rev-vdW-DF2 gives NbF5/NbSi2(10-12) (Si-terminated, Si precoverage 13.7 nm⁻²) (lateral cell area: 1.53 nm²) (remark: a ligand has nearly left the adsorbed molecule; the layer has a lower arrangement that the search missed) a shortest interfacial Nb–Si bond, adsorbate Nb to surface Si of 2.75 Å, a shortest interfacial F–Si bond, adsorbate F to surface Si of 1.74 Å and a longest intra-adsorbate Nb-F bond length of 2.38 Å.